Calculated properties

Task: estimate the r2SCAN meta-GGA result for RuAl (ruthenium monoaluminide) (space group #221) (pure shear stress on the (110) plane in the [001] direction) (remark: run without spin, though a magnetic state lies lower at the highest stress).
Answer: distance between the Ru-Al neighbours that the load stretches most (at 0% shear strain) 2.582 Å, distance between the Ru-Al neighbours that the load stretches most (at 1.4% shear strain) 2.599 Å, distance between the Ru-Al neighbours that the load stretches most (at 3.5% shear strain) 2.628 Å, distance between the Ru-Al neighbours that the load stretches most (at 7% shear strain) 2.680 Å, distance between the Ru-Al neighbours that the load stretches most (at 10.5% shear strain) 2.737 Å and distance between the Ru-Al neighbours that the load stretches most (at 14% shear strain) 2.799 Å